First-principles data

compound; symmetry; theory; result
TlMnRhSe3; R3m; r²SCAN; net moment 0.00 μB per atom
Tl3SbS3; R3m; a fit to the RPA's screening (on r2SCAN's bands); inverse range of the screening 1.19 Å⁻¹
MgCo4P; R3m; r²SCAN; energy of formation -0.11 eV per atom
TaNb2ReS8; Imm2; r2SCAN+rVV10; "density 5.96 g/cm³; cohesive energy 5.64 eV/atom"